Simulation summary

r²SCAN predicts that RbMnTe2 (I-4m2) has a magnetic moment of 1.00 μB/atom.